Simulation summary

At the PET-MAD-S 1.6 (machine-learned potential) level, MgGeN2 (P3m1) (+1.6% biaxial strain in the (0001) plane) shows a strain energy per atom of 6.134 meV atom⁻¹ and an average in-plane stress (σxx + σyy)/2 (tensile > 0) of 4.963 GPa. According to PBEsol, CaSb2Zn2 (#164) (biaxially strained by +2% in the (0001) plane, cell otherwise fixed) has a strain energy per atom of 7.552 meV atom⁻¹ and an average in-plane stress (σxx + σyy)/2 (tensile > 0) of 2.359 GPa. According to vdW-DF-cx, ordered Sn0.25Si0.75 (#156) (-1.6% (0001) biaxial strain) has a strain energy per atom of 6.699 meV atom⁻¹ and an average in-plane stress (σxx + σyy)/2 (tensile > 0) of -2.781 GPa. According to rigid-ion Morse (force field), ordered Mg0.5Zn0.5O (#156) (-2% (0001) biaxial strain) has a strain energy per atom of 5.012 meV atom⁻¹ and an average in-plane stress (σxx + σyy)/2 (tensile > 0) of -3.559 GPa.